Calculated properties

CaSnSiO5 (space group C2/c, monoclinic)
functional: HSE06 hybrid DFT
calculated band gap: 5.33 eV

Nb3SbTe3 (space group P6_3/m, hexagonal)
functional: r2SCAN meta-GGA
net moment: 0.00 μB/atom

Ag2HgSiTe3Se (space group P1)
functional: r2SCAN+rVV10
density: 6.50 g/cm³
energy above competing phases: 42 meV/atom
cohesive energy: 2.91 eV/atom

ZrMoN2 (space group Pnma, orthorhombic)
functional: r2SCAN meta-GGA
energy of formation: -1.28 eV/atom

Li3SbS4 (space group Pmn2_1, orthorhombic)
functional: r2SCAN meta-GGA
energy of formation: -0.99 eV/atom

CePtGa (space group Pnma, orthorhombic)
functional: r2SCAN+rVV10
energy of formation: -1.08 eV/atom

NbPtGe (space group Pnma)
functional: r2SCAN meta-GGA
net moment: 0.00 μB/atom

KZn4P3 (space group R-3m), temperature: 300, doping: 20
functional: r2SCAN's bands with HSE06's correction to the gap (without spin-orbit coupling)
calculated band gap of the bands used, negative for an overlap: 1.19 eV

Cu6SnWS8 (space group F-43m, cubic)
functional: r2SCAN meta-GGA
density: 4.95 g/cm³
energy above competing phases: -20 meV/atom
cohesive energy: 4.13 eV/atom
experiment: density 4.934 g/cm³ (kiddcreekite, cubic, X-ray density)

Tl2VF5 (space group P4/mmm, tetragonal), gap: own, wavelength: 193, thickness: 500
functional: r2SCAN with independent particles and r2SCAN's gap, where absorption reaches 1 per μm
remark: 2.35 eV above the gap
photon energy at which absorption reaches 1 per μm: 3.53 eV

Ag2HgSiS4 (space group I-42m, tetragonal)
functional: HSE06 hybrid DFT
net moment: 0.00 μB/atom

YRhO3 (space group Pnma)
functional: r2SCAN, averaged at 300 K, over all directions
mean hole mass: 2.52 mₑ